Computed values

formula  case  functional  remark  result
p(2×2) buckled-dimer reconstruction of clean Si(100)  band of the antisymmetric C-H stretch of CH3 bonded to N (the higher in wavenumber of 2 such; 2 modes per cell) at the reacting site after the step SiMe3(NMe2) → SiMe3* + NMe2*, cell area 1.2 nm²  GGA-PBEsol  the product may have lower forms  ω_harm (intensity-weighted mean) 2991 cm^-1
amorphous SiO2 with 4.1 OH per nm²  band of the Si-O stretch of O bonded to Hf and Si (the higher in wavenumber of 2 such; one mode per cell) at the reacting site after the step O-H* + O-Hf(NEtMe)3* → (O)2Hf(NEtMe)2* + HNEtMe (earlier: Hf(NEtMe)4 binds at O-H and loses NEtMe as HNEtMe), 1.5 nm² cell  rev-vdW-DF2  such values missed their lab check in r2SCAN+rVV10; one small patch, and a learned potential made the glass; the product may have lower forms  harmonic normal-mode frequency 998 cm^-1